First-principles data

| Crystal | System | Theory | Remark | Quadrupole coupling C_Q of ⁶⁷Zn [MHz] |
|---|---|---|---|---|
| a-Ga-Zn-O (cation ratio Ga:Zn = 1:5) | Zn atom (bonded to 4 O at 1.95 to 2.00 Å), defect-free, quenched sample 6 | r²SCAN with semicore states | such values missed their lab check; a learned potential made the glass | 16.8 |